IrTeCl (space group #164) by HSE06 → computed band gap Eg 1.94 eV
NdH(BH4)2 (space group Cm) by r²SCAN (remark: 4f levels left out) → computed band gap Eg 3.73 eV
cubic rubidium hexafluorotitanate by r2SCAN+rVV10 → computed band gap Eg 5.65 eV
HfZrO2S2 (space group #166), start: r²SCAN by GW (G₀W₀@r2SCAN) → computed band gap Eg 2.05 eV